According to PBE, a (111)-oriented film of copper (Cu) (~10 Å thick, outermost Cu replaced by Ni) has an electronic DOS in a window of about ±0.2 eV centered on the Fermi energy of 1.024 states/eV per atom, a spin polarisation near the Fermi level of -53.02 % and a largest single-site spin moment (m<sub>max</sub>) of 0.410 μB.
According to PBE+D3(BJ), a neutral Se-on-Mo antisite in WMoSe4 in P-6m2 (under -1.2% of biaxial strain in the (0001) plane, 24-atom cell, from the pure elements) has a defect formation energy of 5.3 eV.
At the PBE level, an indium-on-germanium substitution (site 2 of 2) in Hf<sub>6</sub>Ni<sub>16</sub>Ge<sub>7</sub> in Fm-3m (substitution level 1/7) shows an electronic DOS in a window of about ±0.4 eV centered on the Fermi energy of 0.617 states/eV per atom.
According to PET-OMat-S (machine-learned potential), the (010) SnSi<sub>3</sub>CGe<sub>3</sub> surface in Cm (3.8 Å thick) has a γ<sub>surf</sub> of 0.7 J/m^2.
According to PBE, a (010)-oriented film of InSn (thickness ≈ 10 Å, indexed as {110} in the underlying cubic cell, Al substituted for the outermost In) (remark: doubtful) has an electronic DOS in a window of about ±0.2 eV centered on the Fermi energy of 0.458 states/eV per atom.
According to PBE+D3(BJ), a titanium-on-hafnium substitution in HfSnS<sub>2</sub>Se<sub>2</sub> in Pm (substitution level 1/4) has a calculated occupied-unoccupied gap of 0.000 eV.
According to r²SCAN, a (11-20)-oriented film of HfSiC<sub>2</sub> (thickness ≈ 10 Å, indices referred to the ordered cell, V substituted for the outermost Hf) has an E<sub>vac</sub> − E<sub>VBM</sub> of 4.7 eV.
According to PBEsol, the (0001) surface of AlGaO3 in R-3 (4.4 Å film) has an EA of 3.1 eV.